[GGA-PBE] hexagonal K2LaAuTe3 in P6_3/mmc, #194: formation energy from the elements = -1.15 eV per atom